At the r2SCAN meta-GGA level, Sc4Mg3Ag3 (space group P4/nmm) (remark: the magnetic order is undecided) shows a maximum local magnetic moment of 0.28 μ_B, a saturation magnetisation μ_0M_s of 0.02 T, a magnitude of the spin polarization at the Fermi level of 2 % and a FM stabilisation energy against the most favourable competing order of 1 meV per magnetic atom.
At the r2SCAN meta-GGA level, MnZr3N5 (space group Cm) shows a mass per unit volume of 5.95 g/cm3, an energy above the lowest-energy combination of other phases of 152 meV per atom, a cohesive energy of 6.30 eV atom⁻¹ and a total density of states (TDOS) at E<sub>F</sub> of 0.14 per eV per atom.
At the r2SCAN meta-GGA level, Be<sub>3</sub>P<sub>2</sub> (space group P6<sub>3</sub>/mmc) shows an E<sub>f</sub> of -0.24 eV atom⁻¹.
According to HSE06 hybrid DFT, MgGe(BO<sub>3</sub>)<sub>2</sub> (space group R-3) has a calculated minimum direct band gap of 6.75 eV.
At the r2SCAN meta-GGA level, Cr<sub>2</sub>CoGa (space group P2<sub>1</sub>/m) shows an average volume per atom of 12.6 Å3/atom.
According to r2SCAN+rVV10, Cu<sub>3</sub>ZnTe<sub>4</sub>(11-2) surface (space group Cm) has a surface formation energy of 0.53 J m-2.
According to r2SCAN+rVV10, Cu<sub>2</sub>AsF (space group P2<sub>1</sub>) has a mass per unit volume of 6.67 g/cm3, an energy above the lowest-energy combination of other phases of 40 meV per atom, a cohesive energy of 3.78 eV atom⁻¹ and a total density of states (TDOS) at E<sub>F</sub> of 0.22 per eV per atom.
At the r2SCAN+rVV10 level, Mn<sub>4</sub>SiTe<sub>2</sub> (space group I4/mmm) shows a net spin moment of 0.00 μB/atom.
At the r2SCAN meta-GGA level, CsAu(100) surface (space group Fm-3m) shows an ionisation energy of 4.72 eV. When CsAu (Pm-3m) is measured, the ionisation energy is 4 eV (photoemission threshold).
According to r2SCAN meta-GGA, NiMo<sub>2</sub>N<sub>3</sub> (space group P6<sub>3</sub>/mmc) has an E<sub>f</sub> of -0.37 eV atom⁻¹.
At the r2SCAN meta-GGA level, Hf2Ni9Ge (space group P4/mmm) shows a calculated band gap E<sub>g</sub> of 0.00 eV.
At the r2SCAN meta-GGA level, Fe<sub>5</sub>CoP<sub>3</sub> (space group Amm2) shows a self-consistent anisotropy field B<sub>a</sub> at the r2SCAN level of 1.8 T, a κ (magnetic hardness, r2SCAN, self-consistent) of 0.96, a self-consistent r2SCAN energy-product limit of 202 kJ/m³ and a magnetisation μ_0M computed with the r²SCAN functional of 1.01 T.